crystal & space group & case & theory & surface energy σ [J m⁻²] \\
\hline
CdSc2SeS3 & R-3m & (02-21) slab & r2SCAN+rVV10 & 0.90 \\
thorium platinum antimonide (Th3Pt3Sb4) & I-43d & (110) slab & DFT (r2SCAN) & 1.28 \\